Compound  Symmetry  Case  Theory  Result  expt.
hexagonal NbSiC2  No. 186  at 10 GPa  DFT-PBE  electronic density of states near the Fermi level (within about 0.2 eV) 0.411 states/eV per atom  -
Co2Pt3Ni  C2/m  -1.5% biaxial strain in the (001) plane, other dimensions held  DFT-PBEsol  electronic density of states near the Fermi level (within about 0.2 eV) 1.055 states/eV per atom; spin polarization near the Fermi level -62.21 %; largest local spin magnetic moment μ_spin 1.833 μB; total energy per atom referenced to zero strain 11.21 meV/atom; mean in-plane stress (negative in compression) -9.503 GPa  -
TaNBr  Cmmm  at 8 GPa  DFT-PBE  electronic density of states near the Fermi level (within about 0.2 eV) 0.386 states/eV per atom  -
Au  Fm-3m  -  DFT-PBE  electronic density of states near the Fermi level (within about 0.2 eV) 0.292 states/eV per atom; mean Fermi velocity ⟨v_F⟩ 13.27 10⁵ m/s; Voigt–Reuss–Hill shear modulus 18.49 GPa; E_VRH 53.13 GPa; elastic modulus C44 26.42 GPa; transverse acoustic velocity v_T in polycrystalline form 1.007 km s⁻¹  shear modulus 27 GPa (fcc), Young's modulus 82.7 GPa (wrought), C44 42 GPa (cubic, single crystal, 296.5 K), transverse speed of sound 1200 m/s (293 K, hard drawn)